Computed values

[vdW-DF-cx] KSi (P3m1): density of states N(E) averaged over approximately EF ± 0.2 eV = 0.340 states/eV per atom, avg. Fermi velocity vF = 3.435 10⁵ m/s
[DFT-PBEsol] ordered Hf0.5Zr0.5Ni2Al (No. 187): density of states N(E) averaged over approximately EF ± 0.2 eV = 0.671 states/eV per atom, polycrystalline shear modulus in the Voigt-Reuss-Hill approximation = 70.91 GPa, aggregate Young's modulus Y (VRH) = 186.2 GPa, elastic stiffness constant C11 = 269.5 GPa, elastic stiffness constant C12 = 121.8 GPa, elastic stiffness constant C13 = 112.9 GPa
[SCAN] ZrAl2 (No. 191), under uniaxial strain of -3% in the [1-100] direction: density of states N(E) averaged over approximately EF ± 0.2 eV = 0.353 states/eV per atom, avg. Fermi velocity vF = 6.787 10⁵ m/s, longitudinal stress in uniaxial tension (+) or compression (−) = -6.142 GPa
[DFT-r2SCAN] TiTaSi2 (No. 10): density of states N(E) averaged over approximately EF ± 0.2 eV = 0.694 states/eV per atom, avg. Fermi velocity vF = 4.657 10⁵ m/s